Calculated properties

ωB97M-V//r2SCAN+rVV10 gives the reaction OH* + pyrrole → NC4H4* + H2O on amorphous SiO2 surface bearing 4.1 OH groups per nm² (1.45 nm² cell) (remark: r2SCAN+rVV10 missed its lab check on barriers; an approximate top, which may be no true saddle; one patch of a glass that a learned potential made; the adsorbed and transition states count from slightly different forms of the surface; the slab has a lower form) a ΔE‡ (from the adsorbed state) of 1.80 eV. PBEsol gives chromium replacing copper at the 60-degree (1/2)⟨110⟩ dislocation in Cu in Fm-3m (Burgers vector 1/2⟨110⟩, line along ⟨110⟩, glide plane (111), one defect per 7.6 Å of line) a nearest-neighbor distance of Cr in the bulk of 2.53 angstrom, a Lowdin charge of Cr, bulk of 0.03 e and a Hirshfeld μ(Cr), bulk site of 2.91 Bohr magnetons. LAK with a full core hole on r2SCAN geometries gives an O atom (neighbours In at 2.04 Å (which has 5 O), In at 2.08 Å (6 O), In at 2.09 Å (5 O)) in a-InGaZnO (In:Ga:Zn = 10:1:1) (defect-free, quenched sample 4, 1 eV broadening, energy scale calibrated to ZnO's measured peak) (remark: not checked against measurements; a learned potential made the glass) an O K-edge absorption cross section at the 1st of 4 peaks of 0.87 Mb, an oxygen K-edge photoabsorption cross section at peak 2 of 4 of 0.68 Mb, an O K-edge absorption cross section at the 3rd of 4 peaks of 0.65 Mb and an O K-edge XAS peak cross-section (peak 4 of 4) of 0.43 Mb. LDA predicts that the polar Pca2₁ phase of HfO2 with 6.25 cat.% Mg and compensating vacancies on 3.12% of O sites (stress-free, one quasi-random Hf30Mg2O62 cell, uniform polarization reversal with oxygen crossing the cation planes, through Pbcm) (remark: the same calculation in r2SCAN+rVV10 missed its lab check; real films switch at far lower fields) has a homogeneous-switching coercive field from the path's steepest slope, forward of 23.1 MV/cm and an intrinsic E_c from the steepest slope of the path (backward) of 17.4 MV/cm. PBEsol predicts that (0001) cleavage with Sb replacing Co atoms at the fracture plane in Co in P6_3/mmc (4.78 Sb per nm² or 1 per 4 primitive cells of the plane, neutral cell, cut between atomic planes 1.98 Å apart) (remark: this method missed its lab check) has a relaxed ΔW_sep per Sb atom (bulk-to-surface E_seg, negative if embrittling) of -2.20 eV and a relative change in relaxed W_sep vs. the pure crystal of -33.3 %. HSE06//r2SCAN+rVV10 gives the La2O3 (0001) facet (hexagonal phase, hydroxylated with OH, rearranged) with Cl in place of OH at an areal density of 2.5 nm⁻² (1.20 nm² cell) a shift of the vacuum level from the unmodified surface, relative to the potential deep in the slab of 1.26 eV. r2SCAN+rVV10 predicts that a Ge2O≡Si• center near the interface of HfO2/SiO2 with Si0.75Ge0.25(001) coherently strained to Si (0.4 Å into the Si0.75Ge0.25 from interface 4, the lower (001) face of Si0.75Ge0.25 against SiO2, total charge 0, reaction: Si-H + H2O → Si-OH + H2) (remark: one path at one site in one model; the products have a lower arrangement; not checked against measurements) has a barrier height for the reverse reaction of 1.44 eV and an E_FS − E_IS of 1.00 eV. DD-PBE0 on HSE06 geometries predicts that the In–B complex (InSi–BSi) in Si-I (charge -1, spin 1/2, about C3v symmetry, nucleus: Si with 4 Si at 2.36 Å, 6.33 Å from the atom with the most spin, mean of 3 alike) (remark: the isotropic part lacks core polarization) has a ²⁹Si isotropic hyperfine coupling constant of -2.24 MHz and an anisotropic part b of the silicon-29 hyperfine interaction (where A∥ = a + 2b) of -1.51 MHz. HSE06 predicts that an As interstitial defect (As_i) in Al7BN8 in Cm (an ordered alloy) (remark: a lower state may be missing; a charge may not be stable; the carriers may be the host's own; the host's gap may be too narrow; this method missed its lab check) has a (2−/3−) charge transition level above the VBM of 4.83 eV and a (2−/3−) charge transition level below the CBM of 0.23 eV. r2SCAN+rVV10 gives the ligand transfer F* + Si(CH3)4 → CH3* + SiF(CH3)3, which hands CH3 to a top Al atom (originally bonded to 5 F) on α-AlF3(11-20) (1.39 nm² cell) a product-state length of the new C-Al bond of 1.93 angstrom. ωB97M-V//ωB97X-D3(BJ) gives the gas-phase dissociative ionization e⁻ + MoCl4(PMe3)2 → MoCl4(PMe3) + PMe3⁺ + 2 e⁻ (remark: not checked against measurements) a minimum energy thermochemically required for the reaction at 0 K of 9.13 eV. rev-vdW-DF2 gives Ni in place of one Al atom 2.1 Å below the Al/Ni-terminated NiAl(110) surface a height h of Ni above the top atoms of the bare surface of -2.19 angstrom, an off-center displacement of Ni of 0.06 angstrom, a Ni–Ni separation to the closest nickel atom of 2.43 angstrom, a shortest d(Ni–Al) of 2.77 angstrom, a Bader effective charge of Ni of -0.19 e and a max. host atom displacement of 0.09 angstrom. r²SCAN predicts that an O atom (bonded to 4 In; 3.66 Å from the defect) at an O vacancy (charge 0; the missing O was bonded to 2 In, 1 Ga and 1 Zn; nearest metals Zn at 1.5 Å, In at 1.9 Å, Ga at 2.5 Å, In at 2.6 Å and Zn at 3.1 Å) in a-InGaZnO (In:Ga:Zn = 2:1:2) (remark: not checked against measurements; a learned potential made the glass; with the core hole its sign may differ) has an initial-state O 1s core-level binding energy shift relative to the O average in the defect-free film of 0.51 eV and an O 1s BE shift (initial state only, same atom, defective minus pristine) of -0.16 eV. harmonic transition-state theory on r2SCAN+rVV10//rev-vdW-DF2 predicts that the reaction Ru(dmpd)* → Ru(CH3C(CH)CHC(CH2)CH3)* + H* on Ru(0001) (dmpd: 2,4-dimethylpentadienyl) (remark: the same calculation in rev-vdW-DF2 missed its lab check on barriers) has a decadic logarithm of the forward rate coefficient in s⁻¹ at 200 °C of 10.0, a decadic logarithm of the forward rate coefficient in s⁻¹ at 300 °C of 10.6, a decadic logarithm of the forward rate coefficient in s⁻¹ at 400 °C of 11.0 and a 300 °C reverse rate constant per site at unit coverages, log10(k/s⁻¹) of 6.5. PBEsol on HSE06 geometries predicts that Rh on Ga's site in InGaZnO4 in P2/m (Ga and Zn ordered in rows, charge +1, spin 1/2, about Cs symmetry, nucleus: Ga with 4 O at 1.88 to 1.91 Å, 3.15 Å from the atom with the most spin) has a Voronoi atomic spin population ρ of -0.001 electrons. PBEsol predicts that monoclinic ZrO2 of space group P21/c doped with Al at a 6.25% cation-site fraction and F at a 3.12% anion-site fraction (stress-free, one quasi-random Zr30Al2O62F2 cell) (remark: not checked against measurements) has a calculated band gap (counting any defect levels) of 3.6 eV. rev-vdW-DF2 gives Cl* on Ir(111) an adsorption-induced change in zero-point energy of 0.03 eV, a Bader net charge Q_ads of -0.32 e, a work-function difference between the surface with and without the adsorbate, one adsorbate per 1.03 nm² of -0.20 eV and a wavenumber of the stiffest harmonic adsorbate mode of 223 cm-1. optB88-vdW//rev-vdW-DF2 predicts that Al(Me-amd) adsorbed on Al-terminated θ-CuAl2(001) precovered with 8.2 N per nm² (1.46 nm² cell, Me-amd: N,N'-dimethylacetamidinate) (remark: the same calculation in rev-vdW-DF2 missed its lab check on clean surfaces; the surface itself rearranges; the search may have missed a lower arrangement of the layer; may include a further rebuilding of the surface) has an E_f (vs. Al(s), CH4(g), NH3(g), H2(g)) of 2.34 eV. r²SCAN predicts that an O atom (bonded to 1 In and 3 Ga; 3.79 Å from the defect) at an O vacancy (charge +2; the missing O was bonded to 3 In and 1 Ga; nearest metals Ga at 2.1 Å, In at 2.4 Å, In at 2.6 Å, Ga at 3.2 Å and In at 3.3 Å) in amorphous In-Ga oxide (In:Ga = 2:1) (remark: not checked against measurements; a learned potential made the glass; without the cell's charged background, about 0.2 eV higher per unit of positive charge; with the core hole its sign may differ) has an initial-state O 1s core-level binding energy shift relative to the O average in the defect-free film of 0.75 eV and an O 1s BE shift (initial state only, same atom, defective minus pristine) of 0.29 eV. HSE06 on r2SCAN+rVV10 geometries gives non-polar orthorhombic (Pbcn) HfO2 with N on 9.38% of the anion sites and compensating vacancies on 4.69% of the O sites (stress-free, Hf32O55N6 cell) (remark: not checked against measurements) a shift of the highest occupied level from its position in the polar Pca2_1 phase, using anion alignment of 0.12 eV and a CBO with respect to the polar Pca21 phase, aligned at the anions of -0.72 eV. TASK on r2SCAN geometries gives Al-doped 3C-SiC (F-43m) with 3.12% of the Si sites substituted (1.5×10²¹ cm⁻³) (periodic array of neutral dopants, at the undoped r2SCAN lattice, no spin-orbit coupling) (remark: not checked against measurements) a valence band maximum relative to the Fermi level in the undoped crystal with the same hole density and a uniform neutralising background of 0.165 eV. harmonic transition-state theory on r2SCAN+rVV10//rev-vdW-DF2 gives the reaction Ru(Cp)* → Ru* + (Cp)* on Al-terminated RuAl(100) (remark: the same calculation in rev-vdW-DF2 missed its lab check on barriers; no saddle, and the path may rise further) a decadic logarithm of the forward rate coefficient in s⁻¹ at 200 °C of -5.0, a decadic logarithm of the forward rate coefficient in s⁻¹ at 300 °C of -1.7, a decadic logarithm of the forward rate coefficient in s⁻¹ at 400 °C of 0.7 and a 300 °C reverse rate constant per site at unit coverages, log10(k/s⁻¹) of 13.1. r2SCAN+rVV10 predicts that Y in place of Hf at the 180° domain wall on (010) in polar orthorhombic (Pca21) HfO2 (with the tetragonal pattern kept and the polar layers in register, charge -1, defect at (0, 0, 0) of the non-polar parent's cell, one defect per 53 Å² of wall, wall moving with oxygen staying in its cation tetrahedron) (remark: not checked against measurements) has a pristine-wall migration barrier for the same area of wall of 0.264 eV. HSE06 predicts that Mg and Zr co-doped wurtzite AlN (16.7% and 16.7% of cation sites, respectively) (stress-free, one quasi-random Al32Mg8Zr8N48 cell, single domain) (remark: the same calculation in r2SCAN+rVV10 missed its lab check) has a d33 piezoelectric coefficient of 17.1 pm/V, a d31 piezoelectric coefficient of -6.2 pm/V, a d15 piezoelectric coefficient of -3.0 pm/V and a piezoelectric strain coefficient d33,f of a laterally clamped film, along c of 10.54 pm/V.